Computed values

Crystal, Symmetry, System, Theory, Result
orthorhombic Al1 Ir3 Mn3 Ta3 Tl2, #44, -, r2SCAN, highest zone-center phonon frequency of the computed cell 332.6 cm⁻¹; mixing enthalpy with respect to F-43m TaMnIrAl and F-43m TaMnIrTl -0.831 meV atom⁻¹
orthorhombic Hg3 Te4 Zn1, #38, -, Stillinger-Weber (force field), highest zone-center phonon frequency of the computed cell 253.7 cm⁻¹
tetragonal Hf1 O4 Pb1, #88, -, PBEsol, highest zone-center phonon frequency of the computed cell 654.4 cm⁻¹
monoclinic Ge1 Sn2 Te3, #12, -, r2SCAN, highest zone-center phonon frequency of the computed cell 144.7 cm⁻¹
orthorhombic Au1 Zn1, #51, same cell size and shape as AuAg, PET-MAD-S 1.6 (machine-learned potential), highest zone-center phonon frequency of the computed cell 122.5 cm⁻¹
monoclinic Al4 As1 In2 P3 Sb2, #5, -, r2SCAN, highest zone-center phonon frequency of the computed cell 392.6 cm⁻¹; mixing enthalpy with respect to Imm2 InAl2P2Sb and Imm2 InAl2As2Sb 0.436 meV atom⁻¹
cubic Se4 Tl3 V1, #217, -, PBEsol, highest zone-center phonon frequency of the computed cell 373.1 cm⁻¹
YTeF, C2/m, -, r2SCAN, highest zone-center phonon frequency of the computed cell 413.5 cm⁻¹